| Crystal | Case | Theory | Remark | Energy of the oxygen vacancy filling reaction with half a molecule of F2 (defect charge 0 unfilled and +1 filled, Fermi level at the conduction band minimum, negative if favoured) [eV] | Energy of the oxygen vacancy filling reaction with half a molecule of F2 (defect charge +2 unfilled and +1 filled, Fermi level at the conduction band minimum, negative if favoured) [eV] |
|---|---|---|---|---|---|
| F_O defect in a-In-Ga-Zn-O with a cation ratio of In:Ga:Zn = 3:1:1 | original O-site coordination: 1 Ga + 3 In at 2.00, 2.19, 2.32 and 2.34 Å, respectively | r2SCAN | a learned potential made the glass; not checked against measurements; one site in one model | -5.80 | -4.74 |
| substitutional F on the O site in amorphous In-Zn-O (In:Zn = 2:1) | at an O site originally bonded to Zn at 1.87 Å, In at 2.04 Å, Zn at 2.05 Å | r2SCAN | a learned potential made the glass; not checked against measurements; one site in one model | -4.56 | -4.93 |